Calculated properties

Within DFT (r2SCAN), an O atom (bonded to 2 In and 1 Ga at 1.83 to 2.21 Å) in InGaZnO4 (amorphous, low density, 5.24 g/cm³) (quenched structure 7, no defects) (remark: such values missed their lab check; a learned potential made the glass) is found to have a C_Q (e²qQ/h) of ¹⁷O of 5.63 MHz and an asymmetry parameter η of the electric field gradient tensor of 0.12.
Within LAK on r2SCAN geometries, an O atom (bonded to 4 In at 2.09 to 2.33 Å) in In2O3 with an amorphous structure (quenched structure 1, no defects) (remark: such values missed their lab check; a learned potential made the glass) is found to have a C_Q (e²qQ/h) of ¹⁷O of 1.13 MHz.
Within HSE06 on r2SCAN geometries, an O atom (bonded to 3 In; 3.96 Å from the defect) at interstitial H (charge -1; as H on metal; nearest metals In at 1.8 Å, In at 2.2 Å, Zn at 2.4 Å, In at 2.5 Å and In at 3.1 Å) in amorphous indium gallium zinc oxide with an atomic ratio of In:Ga:Zn = 4:2:3 (remark: such values missed their lab check; a learned potential made the glass; usually not the lowest form at this charge) is found to have a C_Q (e²qQ/h) of ¹⁷O of 5.45 MHz.
An O atom (bonded to 1 In, 1 Ga and 1 Zn; 1.89 Å from the defect) at interstitial H (charge +1; as a hydroxyl; nearest metals Ga at 2.4 Å, In at 2.7 Å, In at 2.8 Å, Ga at 2.9 Å and Zn at 3.0 Å) in amorphous indium gallium zinc oxide with an atomic ratio of In:Ga:Zn = 2:1:1 was studied in LAK on r2SCAN geometries (remark: such values missed their lab check; a learned potential made the glass), where its C_Q (e²qQ/h) of ¹⁷O equals 2.80 MHz.
Within LAK on r2SCAN geometries, an O atom (bonded to 2 In and 1 Ga; 2.70 Å from the defect) at interstitial H (charge -1; as a hydroxyl; nearest metals Ga at 2.5 Å, Ga at 2.6 Å, Ga at 2.6 Å, Ga at 2.6 Å and In at 2.6 Å) in amorphous indium gallium zinc oxide with an atomic ratio of In:Ga:Zn = 1:2:1 (remark: such values missed their lab check; a learned potential made the glass; metals trap two of the electrons, and in HSE06 such forms are almost never as stable as charge +1) is found to have a C_Q (e²qQ/h) of ¹⁷O of 3.78 MHz.
Within DFT (r2SCAN), an O atom (bonded to 3 Ga and 1 Zn; 3.72 Å from the defect) at interstitial H (charge -1; as a hydroxyl; nearest metals Zn at 2.6 Å, Zn at 2.6 Å, Zn at 2.6 Å, Zn at 2.7 Å and Zn at 2.7 Å) in amorphous Ga-Zn oxide (Ga:Zn = 2:1) (remark: such values missed their lab check; a learned potential made the glass; metals trap two of the electrons, and in HSE06 such forms are almost never as stable as charge +1; includes a lasting rearrangement of the glass) is found to have a C_Q (e²qQ/h) of ¹⁷O of -1.83 MHz and an asymmetry parameter η of the electric field gradient tensor of 0.56.
An O atom (neighbours Ga at 1.90 Å (which has 5 O), In at 2.20 Å (5 O), In at 2.23 Å (6 O), In at 2.34 Å (5 O); 3.64 Å from the defect) at an O vacancy holding one H (charge -1; as H on metal; the missing O was bonded to 1 In and 2 Ga; nearest metals Ga at 1.9 Å, Ga at 2.0 Å, In at 2.2 Å, In at 3.1 Å and Ga at 3.2 Å) in amorphous oxide of In and Ga in the atomic ratio 1:1 was studied in LAK on r2SCAN geometries (remark: such values missed their lab check; a learned potential made the glass; it may ionize in a larger cell; metals trap two of the electrons, and in HSE06 such forms are almost never as stable as charge +1; the sign means little, as η is near 1), where its C_Q (e²qQ/h) of ¹⁷O equals 1.58 MHz and its asymmetry parameter η of the electric field gradient tensor equals 0.81.
An O atom (bonded to 4 In; 3.08 Å from the defect) at an O vacancy (charge 0; the missing O was bonded to 1 In and 2 Ga; nearest metals Ga at 1.6 Å, In at 1.7 Å, Ga at 2.4 Å, Zn at 2.6 Å and In at 3.4 Å) in amorphous In-Ga-Zn oxide (In:Ga:Zn = 3:1:1) was studied in DFT (r2SCAN) (remark: such values missed their lab check; a learned potential made the glass), where its C_Q (e²qQ/h) of ¹⁷O equals 2.05 MHz and its asymmetry parameter η of the electric field gradient tensor equals 0.67.
An O atom (bonded to 3 In; 3.48 Å from the defect) at interstitial H (charge +1; as a hydroxyl; nearest metals Zn at 2.5 Å, Ga at 2.5 Å, In at 2.6 Å, In at 2.8 Å and In at 2.9 Å) in amorphous In-Ga-Zn oxide (In:Ga:Zn = 3:1:2) was studied in HSE06 on r2SCAN geometries (remark: such values missed their lab check; a learned potential made the glass), where its C_Q (e²qQ/h) of ¹⁷O equals 3.98 MHz.
Within HSE06 on r2SCAN geometries, an O atom (bonded to 1 In and 2 Ga; 3.09 Å from the defect) at an O vacancy holding two H (charge 0; as two H on metals; the missing O was bonded to 2 In, 1 Ga and 1 Zn; nearest metals Zn at 1.9 Å, Ga at 2.1 Å, In at 2.5 Å, In at 3.1 Å and In at 3.6 Å) in amorphous In-Ga-Zn oxide (In:Ga:Zn = 3:2:1) (remark: such values missed their lab check; a learned potential made the glass; the sign means little, as η is near 1) is found to have a C_Q (e²qQ/h) of ¹⁷O of 4.19 MHz.
An O atom (bonded to 3 Ga; 2.71 Å from the defect) at an O vacancy holding one H (charge -1; as H on metal; the missing O was bonded to 3 Ga; nearest metals Ga at 1.8 Å, Ga at 1.9 Å, Ga at 2.2 Å, Ga at 3.3 Å and Ga at 3.9 Å) in amorphous oxide of In and Ga in the atomic ratio 1:5 was studied in LAK on r2SCAN geometries (remark: such values missed their lab check; a learned potential made the glass; metals trap two of the electrons, and in HSE06 such forms are almost never as stable as charge +1), where its C_Q (e²qQ/h) of ¹⁷O equals 4.91 MHz.
An O atom (bonded to 3 In and 1 Ga; 3.06 Å from the defect) at an O vacancy (charge +2; the missing O was bonded to 1 In and 2 Ga; nearest metals Ga at 2.0 Å, Ga at 2.1 Å, In at 2.2 Å, Ga at 3.2 Å and In at 3.2 Å) in amorphous oxide of In and Ga in the atomic ratio 3:1 was studied in DFT (r2SCAN) (remark: such values missed their lab check; a learned potential made the glass), where its C_Q (e²qQ/h) of ¹⁷O equals -2.57 MHz and its asymmetry parameter η of the electric field gradient tensor equals 0.60.
Within DFT (r2SCAN), an O atom (bonded to 2 Ga and 1 Zn; 3.05 Å from the defect) at interstitial H (charge -1; as H on metal; nearest metals In at 1.8 Å, Ga at 2.7 Å, Ga at 2.7 Å, Zn at 2.8 Å and Zn at 2.9 Å) in amorphous indium gallium zinc oxide with an atomic ratio of In:Ga:Zn = 1:3:2 (remark: such values missed their lab check; a learned potential made the glass; usually not the lowest form at this charge) is found to have a C_Q (e²qQ/h) of ¹⁷O of 4.32 MHz and an asymmetry parameter η of the electric field gradient tensor of 0.08.
Within LAK on r2SCAN geometries, an O atom (bonded to 1 In, 1 Ga and 2 Zn; to 1 In, 1 Ga and 1 Zn without the defect; 2.70 Å from the defect) at an O vacancy holding two H (charge 0; as two H on metals; the missing O was bonded to 1 In, 1 Ga and 2 Zn; nearest metals Ga at 1.8 Å, Zn at 1.8 Å, Zn at 2.5 Å, In at 2.9 Å and Zn at 3.5 Å) in amorphous In-Ga-Zn oxide (In:Ga:Zn = 1:3:6) (remark: such values missed their lab check; a learned potential made the glass; includes a lasting rearrangement of the glass) is found to have a C_Q (e²qQ/h) of ¹⁷O of 3.58 MHz.
Within DFT (r2SCAN), an O atom (bonded to 3 In at 2.07 to 2.10 Å) in amorphous oxide of In and Ga in the atomic ratio 2:1 (quenched structure 2, no defects) (remark: such values missed their lab check; a learned potential made the glass) is found to have a C_Q (e²qQ/h) of ¹⁷O of 3.20 MHz and an asymmetry parameter η of the electric field gradient tensor of 0.52.
Within LAK on r2SCAN geometries, an O atom (bonded to 2 In and 2 Zn; 3.38 Å from the defect) at an O vacancy (charge +2; the missing O was bonded to 2 In and 1 Zn; nearest metals In at 2.1 Å, Zn at 2.2 Å, In at 2.3 Å, Zn at 2.9 Å and In at 2.9 Å) in amorphous oxide of In and Zn in the atomic ratio 1:1 (remark: such values missed their lab check; a learned potential made the glass; the sign means little, as η is near 1) is found to have a C_Q (e²qQ/h) of ¹⁷O of 1.89 MHz.